First-principles data

tetragonal Hf4PtZn (space group P4/mmm, tetragonal) by PBEsol (remark: without LO-TO splitting) -> highest optical phonon frequency at Γ 174 cm⁻¹
monoclinic magnesium metastannate (space group P21/m, monoclinic), -0.8% uniaxial strain along [010] by PET-OMat-S (machine-learned potential) (remark: without LO-TO splitting) -> highest optical phonon frequency at Γ 680 cm⁻¹
tetragonal Hf2WIn (space group P4/mmm, tetragonal) by AM05 (remark: without LO-TO splitting) -> highest optical phonon frequency at Γ 172 cm⁻¹
orthorhombic AlGa2NAs2 (space group Imm2, orthorhombic) by PET-MAD-S 1.6 (machine-learned potential) (remark: without LO-TO splitting) -> highest optical phonon frequency at Γ 485 cm⁻¹
orthorhombic Nb2RuMo (space group Pmmm, orthorhombic) by PBEsol (remark: without LO-TO splitting) -> highest optical phonon frequency at Γ 272 cm⁻¹
wolframite-type scandium tantalate, -1% uniaxial strain along [010] by r2SCAN (remark: without LO-TO splitting) -> highest optical phonon frequency at Γ 833 cm⁻¹
orthorhombic SrN6 (space group Fddd, orthorhombic), at 2.5 GPa by PBEsol (remark: without LO-TO splitting) -> highest optical phonon frequency at Γ 2188 cm⁻¹
Ti5Al2 (space group C2/m) by PBEsol (remark: without LO-TO splitting) -> highest optical phonon frequency at Γ 325 cm⁻¹
orthorhombic Al4GeHfO10 (space group Amm2, orthorhombic), at 10 GPa by PBEsol (remark: without LO-TO splitting) -> highest optical phonon frequency at Γ 923 cm⁻¹
WRu (space group Pmma) by HSE06 (remark: without LO-TO splitting) -> highest optical phonon frequency at Γ 226 cm⁻¹
rhombohedral Mg3CdGe8 (space group R-3m, rhombohedral) by PBEsol (remark: without LO-TO splitting) -> highest optical phonon frequency at Γ 266 cm⁻¹
BaCrF6 (space group R-3m), at 4 GPa by r2SCAN (remark: without LO-TO splitting) -> highest optical phonon frequency at Γ 640 cm⁻¹
orthorhombic BaCaZnBi2 (space group Cmc21, orthorhombic) by r2SCAN (remark: without LO-TO splitting) -> highest optical phonon frequency at Γ 214 cm⁻¹
tetragonal Zn4SeS2Te (space group I-4, tetragonal) by r2SCAN (remark: without LO-TO splitting) -> highest optical phonon frequency at Γ 302 cm⁻¹
orthorhombic ScCu4Ga (space group Cmmm, orthorhombic) by PET-OMAD-S (machine-learned potential) (remark: without LO-TO splitting) -> highest optical phonon frequency at Γ 321 cm⁻¹
CsZnI3 (space group Cmc21), at 1.5 GPa by r2SCAN (remark: without LO-TO splitting) -> highest optical phonon frequency at Γ 202 cm⁻¹
orthorhombic Mo3B4 (space group Immm, orthorhombic) by HSE06 (remark: without LO-TO splitting) -> highest optical phonon frequency at Γ 793 cm⁻¹
LaSc2NS2 (space group P-3m1) by HSE06 (remark: without LO-TO splitting) -> highest optical phonon frequency at Γ 428 cm⁻¹
cubic AuAl (space group P213, cubic) by HSE06 (remark: without LO-TO splitting) -> highest optical phonon frequency at Γ 266 cm⁻¹
tetragonal NbRh3In2 (space group P4/mmm, tetragonal) by HSE03 (remark: without LO-TO splitting) -> highest optical phonon frequency at Γ 225 cm⁻¹
Rb2ZnGeSe4 (space group I-42m) by PET-MAD-S 1.6 (machine-learned potential) (remark: without LO-TO splitting) -> highest optical phonon frequency at Γ 276 cm⁻¹
monoclinic scandium niobate (space group C2/m, monoclinic), +2.4% biaxial strain in the (001) plane, other dimensions held by MACE-MPA-0 (machine-learned potential) (remark: without LO-TO splitting) -> highest optical phonon frequency at Γ 822 cm⁻¹
monoclinic RbTlCuAuI4 (space group C2, monoclinic), +0.5% uniaxial strain along [100] by PET-OMat-S (machine-learned potential) (remark: without LO-TO splitting) -> highest optical phonon frequency at Γ 243 cm⁻¹
B1 scandium monosulfide, -1.5% uniaxial strain along [001] by r2SCAN (remark: without LO-TO splitting) -> highest optical phonon frequency at Γ 348 cm⁻¹